Simulation summary

crystal, symmetry, case, theory, work function φ [eV]
tetragonal MgSc₄Ag₅(110) surface, "P4/mmm, no. 123", 9.4 Å film, LDA, 3.84